DFT results

N-substituted 2H-MoSe2 (P63/mmc, 6.25% of the Se sublattice, 2.0×10²¹ dopants/cm³) (bulk layered crystal, periodic array of neutral dopants, at the undoped r2SCAN+rVV10 lattice, no spin-orbit coupling) was studied in LAK on r2SCAN+rVV10 geometries (remark: not checked against measurements; its carriers are neither clearly free nor bound; the valence band edge is ill-defined), where its calculated average energy of the dopant-induced band in the gap above Ev equals 0.09 eV, its calculated lowest energy of the dopant-induced band in the gap, referenced to the top of the valence band equals -0.33 eV, its calculated top of the impurity band in the band gap, measured from the valence band maximum equals 1.07 eV, its fractional occupancy f of the in-gap impurity band equals 50 %, its fraction of the in-gap impurity band localized on N equals 9 % and its projection of the in-gap impurity band onto the atoms adjacent to N equals 64 %.